Computed values

La3GaSi3 in Imm2 / r2SCAN / log moment slope with log volume -0.19 / hydrostatic bulk modulus 74.5 GPa